First-principles data

Ca$_2$TiRuO$_6$ [P2$_1$/c] | r2SCAN | formation energy per atom -2.76 eV per atom